| compound | space group | case | functional | electronic density of states near the Fermi level (within about 0.2 eV) [states/eV per atom] |
|---|---|---|---|---|
| orthorhombic HfTa2NbO8 | Imm2, orthorhombic | (010) slab, 7.0 Å film | GGA-PBE | 0.336 |